| crystal | space group | method | remark | ΔE$_{mix}$ vs. R3m PbCdSeTe and R3m PbCdSTe [meV/atom] |
|---|---|---|---|---|
| Cd$_{3}$Pb$_{3}$SSe$_{2}$Te$_{3}$ | Cm | DFT (PBEsol) | doubtful: it includes the strain energy of another functional's geometry | 0.863 |